Simulation summary

a shorted capacitor of polar (Pca21) Hf0.5Zr0.5O2 (111) between Ir(111) electrodes, 6 cation planes thick, ordered alloy, fcc Ir strained to fit the film, abrupt single-domain model, polarization counted from cubic fluorite
functional: r2SCAN+rVV10
remark: not checked against measurements
electrode ε2 (lower principal value, matched to film, tensile +): -0.8 %
highest eigenvalue of the in-plane strain tensor of the electrode matched to the film (tension positive): 1.8 %

amorphous SiO2 of low density, one CO2 molecule, at one cell's lowest site, centred 2.93 Å from the nearest atom of the undisturbed glass, closest contact C to O 2.94 Å, at rest
functional: r2SCAN+rVV10
remark: the glass is a bond-switching model
molecular Bader charge: -0.01 e
greatest distance between bonded atoms of the molecule: 1.171 angstrom
maximum displacement magnitude among the glass matrix atoms: 0.10 angstrom
glass deformation energy E_def: 0.01 eV

an isolated pair of neutral Ru and Cs atoms, lowest electronic state found, spin-unrestricted
functional: scalar-relativistic r2SCAN
twice the total spin projection (2S_z) at 1.4 Å: 1
twice the total spin projection (2S_z) at 1.5 Å: 1
twice the total spin projection (2S_z) at 1.6 Å: 1
twice the total spin projection (2S_z) at 1.8 Å: 1
twice the total spin projection (2S_z) at 2 Å: 1
twice the total spin projection (2S_z) at 2.2 Å: 1

bare TiN(100), (2,4-dimethylpentadienyl)(ethylcyclopentadienyl)ruthenium adsorbed, 1.16 nm² cell
functional: transition-state theory on rev-vdW-DF2//r2SCAN+rVV10
remark: not checked against measurements
Arrhenius activation energy for molecular desorption (250 °C): 0.86 eV
log10 of the molecular desorption rate constant in s⁻¹ at 150 °C: 7.6
log10 of the molecular desorption rate constant in s⁻¹ at 250 °C: 9.6
log10 of the molecular desorption rate constant in s⁻¹ at 350 °C: 10.9
log10 of the molecular desorption rate constant in s⁻¹ at 450 °C: 11.8

bixbyite In2O3, Sn_In center, S6 site of the In sublattice, net charge +1, ignoring scattering by free electrons and holes
functional: r2SCAN + T-matrix and Boltzmann transport
remark: this method missed its lab check on dopants that give free carriers; the defect's scattering is probably a little low
lattice heat conductivity for 1 × 10¹⁷ defects per cubic centimetre at room temperature: 13.4 W/m-K
κph (T = 300 K, n_def = 1 × 10¹⁸ cm⁻³): 13.4 W/m-K
phonon thermal conductivity at room temperature and a defect density of 1 × 10¹⁹ cm⁻³: 13.4 W/m-K
κph (T = 300 K, N_def = 1 × 10²⁰ cm⁻³): 13.2 W/m-K
lattice thermal conductivity at room temperature for a defect concentration of 1 × 10²¹ cm⁻³: 12.0 W/m-K

the reaction CHOH* → COH* + H* on Ni(111)
functional: harmonic transition-state theory on optB88-vdW//rev-vdW-DF2
remark: the same calculation in rev-vdW-DF2 missed its lab check on barriers
lg(k_fwd/s⁻¹) at 200 °C: 12.4
lg(k_fwd/s⁻¹) at 300 °C: 12.5
lg(k_fwd/s⁻¹) at 400 °C: 12.6
log10(k_rev/s⁻¹) at 300 °C, per site at unit coverages: 5.4

substitutional La on the Hf site in the W(110)/m-HfO2(010)/W(110) metal–insulator–metal stack, z = 2.6 Å from the electrode's outer plane, interface 1, 5 O coordination, 9.4×10¹³ cm⁻²
functional: LAK
remark: one site in one model; only its sign was checked against measurements
ΔΦB,n (> 0 when the effective work function increases): 0.06 eV

Mo2N(001) slab (β phase, Mo/N termination) with MoNBr adsorbed
functional: rev-vdW-DF2
net charge of the adsorbed species by Bader analysis: -0.78 e
adsorption-induced work function change at a coverage of one adsorbate per 1.08 nm²: 0.36 eV
wavenumber of the stiffest harmonic adsorbate mode: 803 cm^-1

Al substituting for Si at the coincidence interface of C54 TiSi2(001) with Si-terminated 3C-SiC(111), interfacial area of 0.59 nm² per solute, 3:7 surface-cell matching, rotated 10.7°, strains of 1.6% and 1% applied to SiC, a the shortest and c the longest lattice axis
functional: RPBE
remark: the same calculation in r2SCAN missed its lab check; an idealized interface, with no sites tried inside the SiC
Δ(2γ_int) per solute atom in the Rice-Wang model, solute on the TiSi2 fracture surface (negative = embrittling): 0.34 eV

single Bi atom on free-standing graphene with an O-doped divacancy (4 rim C atoms replaced by O), at its landing site
functional: r2SCAN+rVV10
atoms-in-molecules (AIM) charge on Bi: 0.04 e
Bi magnetic moment (Hirshfeld): 2.85 μ_B
total magnetization: 3 μ_B
shortest bismuth–oxygen distance: 3.76 angstrom

Si-terminated TaSi2(10-12) surface with one Si atom at 0.4 Å depth replaced by P
functional: RPBE on rescaled rev-vdW-DF2 geometries
remark: the same calculation in rev-vdW-DF2 missed its lab check on pure metals
ΔE_sub (P from PH3(g) − 3/2 H2(g), Si to Si(s)): -0.65 eV
E_seg (vs. equivalent site 4.2 Å deep, negative when this site is preferred): -0.76 eV

gaseous ZnEt2(SMe2), name: (dimethyl sulfide)diethylzinc
functional: PBE0-D3(BJ)//ωB97X-D3(BJ)
remark: not checked against measurements; more diffuse functions might bind the anion more; the ion is at best metastable; a dipole-bound anion wouldn't show in this basis
adiabatic EA (anion relaxes to weakly associated fragments): -0.44 eV

one Mn atom on free-standing graphene with a trivacancy
functional: r2SCAN+rVV10
remark: this method missed its lab check
depth of the deepest binding site below the free-atom energy (positive if bound): 5.80 eV
energy of the Mn atom at its global minimum site, bulk Mn as reference: -2.35 eV
relative energy of the deepest site (zero: adatom on pristine sheet): -5.39 eV

elementary step CCCC* + * → CCC* + C* on Rh(111)
functional: harmonic transition-state theory on RPBE//rev-vdW-DF2
lg(k_fwd/s⁻¹) at 200 °C: -0.3
lg(k_fwd/s⁻¹) at 300 °C: 2.0
lg(k_fwd/s⁻¹) at 400 °C: 3.6
log10(k_rev/s⁻¹) at 300 °C, per site at unit coverages: 0.0

β-Si3N4(0001) with surface densities of 6.0 nm⁻² for NH2 and 6.0 nm⁻² for NH, band of the Si-N stretch of NH2 bonded to Si (mixed with the motion of the slab's own bonds; 3 modes per cell) at the reacting site before the step N-H* + MoCl5 → N-MoCl4* + HCl, cell area 1.5 nm²
functional: rev-vdW-DF2
d_avg of the bonds involved in the stretching mode: 1.741 angstrom

β-Ga2O3 (C2/m), C migration by the interstitial mechanism, path: the lowest for long-range travel along one line, charge +4
functional: r2SCAN meta-GGA
remark: a rival form or path lies close; not checked against measurements
ΔP_min, lowest principal value of the transition-state elastic dipole tensor less the orientational average of the ground-state one (P > 0 for expansion): -4.5 eV
middle eigenvalue of ΔP = P_saddle − ⟨P_ground state⟩, with ⟨ ⟩ the average over orientations (positive for lattice expansion): -0.9 eV
highest principal value of the activation elastic dipole tensor (saddle point minus orientation-averaged ground state, positive for expansion): 4.1 eV

Sn interstitial in a-Ta4N5, inserted into the largest voids, then relaxed, average over sites
functional: PBEsol on r2SCAN geometries
remark: not checked against measurements; a learned potential made the glass; the glass settled further at some sites
solution energy with respect to elemental bulk Sn: 1.50 eV

4H-SiC (P63mc), O on C's site next to interstitial O, 4H polytype, charge +1, spin 1/2, on the hexagonal site of C, about Cs symmetry, nucleus: C with 4 Si at 1.87 to 1.89 Å, 1.89 Å from the atom with the most spin
functional: r2SCAN on HSE06 geometries
remark: this charge is never the stable one; in a test radical the isotropic part was over 25% off the all-electron value
¹³C isotropic hyperfine parameter a_iso: 40.9 MHz
dipolar part of the ¹³C hyperfine interaction, (A∥ − A_iso)/2: 5.62 MHz

free-standing (0001) film of 6 cation layers cut from layered hexagonal (P63/mmc) GaN, bare slab, Miller indices for a 3.3 × 3.3 × 4.7 Å cell
functional: r2SCAN+rVV10
remark: this method missed its lab check
cation layer 1–2 spacing change vs. bulk (layer 1 at surface, avg. of both sides): -4.1 %
cation layer 2–3 spacing change vs. bulk (layer 1 at surface, avg. of both sides): 0.9 %
cation layer 3–4 spacing change vs. bulk (layer 1 at surface, avg. of both sides): -0.5 %

monoclinic O2Zr, C_O center, 4e site, 3 Zr + 1 O neighbors, mean distance 2.21 Å
functional: HSE06 hybrid DFT
spectral width of the emission at room temperature (e⁻ capture, initial q = +4): 0.76 eV

the gas-phase dissociative electron attachment e⁻ + Ir(acac)(cod) → Ir(acac)⁻ + cod, acac: acetylacetonato, cod: 1,5-cyclooctadiene
functional: B2GP-PLYP-D3(BJ)//ωB97X-D3(BJ)
remark: not checked against measurements; a ground state's spin is unsure
thermochemical onset at 0 K: 4.85 eV

amorphous multicomponent oxide with In, Ga and Zn cations in a mole ratio of 2:1:1, O atom (bonded to 3 In and 1 Zn; 3.17 Å from the defect) at an O vacancy (charge 0; the missing O was bonded to 3 In and 1 Zn; nearest metals In at 1.8 Å, In at 2.0 Å, Zn at 2.1 Å, In at 2.6 Å and Ga at 3.3 Å)
functional: LAK on r2SCAN geometries
remark: such values missed their lab check; a learned potential made the glass
¹⁷O quadrupole coupling C_Q (eQV_zz/h): 1.93 MHz

reaction Ru(CH3C(O)CC(CH3)O)(acac)2* → Ru(acac)2* + CH3C(O)CC(CH3)O* on Al-terminated RuAl(100), acac: acetylacetonate
functional: harmonic transition-state theory on optB88-vdW//rev-vdW-DF2
remark: the same calculation in rev-vdW-DF2 missed its lab check on barriers
log10(k_rev/s⁻¹) at 300 °C, per site at unit coverages: -10.6

Al(CH2CHCH2)Cl on Al/Co-terminated CoAl(110)
functional: rev-vdW-DF2
net charge of the adsorbed species by Bader analysis: 0.24 e
adsorption-induced work function change at a coverage of one adsorbate per 0.91 nm²: -0.12 eV
wavenumber of the stiffest harmonic adsorbate mode: 3050 cm^-1

clean (110) surface of tungsten, reaction Hf(OtBu)4 → C16H35HfO4* + H* (by C-H scission; Hf(OtBu)4 = tetrakis(tert-butoxo)hafnium) at a full inhibitor layer of pyridine (bound by pyridine → C5H4N* + ½ H2; 4.7 per nm²), less one molecule per cell,, 1.48 nm² supercell
functional: r2SCAN+rVV10
remark: the inhibitors move aside, over an unknown barrier
transition-state C–H distance (reacting atoms): 1.61 angstrom
transition-state H–W distance (reacting atoms): 1.84 angstrom
transition-state C–W distance (reacting atoms): 2.42 angstrom

gas-phase reaction WOCl4 + HF → WOFCl3 + HCl
functional: transition-state theory on PBE0-D3(BJ)
remark: not checked against measurements; the barrier from the reactants' complex may be much higher
log10 of the rate per molecule in s⁻¹ at a co-reactant partial pressure of 100 Pa and 200 °C: -0.2
log10 of the rate per molecule in s⁻¹ at a co-reactant partial pressure of 100 Pa and 300 °C: 0.4
log10 of the rate per molecule in s⁻¹ at a co-reactant partial pressure of 100 Pa and 400 °C: 0.7

substitutional tungsten (W_Ga) near the interface in an amorphous HfO2-on-InGaZnO4 stack, both layers amorphous, 2.8 Å into the a-InGaZnO4 from interface 1
functional: TASK
remark: one site in one model; shallow levels aren't counted
most stable defect charge state with the Fermi energy at the amorphous InGaZnO4 valence-band edge: 3 e
stable defect charge for the Fermi level at the bottom of the conduction band of amorphous InGaZnO4: 1 e

beta-ZrF4 (100), reaction Zr(C2H5)3* + F* → Zr vacancy + ZrF(C2H5)3(g) at a top Zr atom (originally bonded to 6 F), 1.54 nm² surface cell
functional: RPBE//r2SCAN+rVV10
remark: not checked against measurements
energy to desorb the etch product: -0.57 eV

GaInO4Zn (P2/m), V_In center, Ga and Zn ordered in rows, charge -2, spin 1/2, on the In site with 6 O at a mean 2.19 Å, about Cs symmetry, nucleus: Ga with 5 O at 1.87 to 2.19 Å, 3.7 Å from the atom with the most spin, mean of 2 alike
functional: r2SCAN on HSE06 geometries
CQ(⁶⁹Ga): 9.68 MHz
Voronoi spin population of the atom: -0.001 electrons

pristine iridium (111) substrate, O atom (in CO; bonded to C; one of 2 alike) of the adsorbed product of the step W(CO)5* → W(CO)4* + CO* (earlier: W(CO)6 dissociates at its bond to CO), θ = 0.98 nm⁻²
functional: r2SCAN+rVV10
remark: the product may have lower forms
O–C bond length: 1.15 angstrom
vertical distance above the highest heavy atom of the adsorbate-free surface: 3.2 angstrom

Co/Si-terminated CoSi2(110) with an adlayer of F atoms, surface cell area 1.21 nm²
functional: RPBE//rev-vdW-DF2
remark: not checked against measurements; lies above a mixture of thinner and denser layers in rev-vdW-DF2
mean formation energy per adsorbate at 4.9 per nm², against F2(g): -3.48 eV

gas-phase reaction InMe2(dmp) + HF → InMeF(dmp) + CH4, dmp: 3-dimethylaminopropyl
functional: ωB97M-V//PBE0-D3(BJ)
remark: not checked against measurements; the barrier from the reactants' complex may be much higher
enthalpy of activation, ΔH‡, at T = 298 K for a single step, with separated reactants as the zero of enthalpy: 15.5 kJ mol⁻¹
Gibbs free energy of activation at 298 K and 1 bar (one step, relative to separated reactants): 59 kJ mol⁻¹
Gibbs free energy of activation at 500 K and 1 bar (one step, relative to separated reactants): 90 kJ mol⁻¹
Gibbs free energy of activation at 700 K and 1 bar (one step, relative to separated reactants): 120 kJ mol⁻¹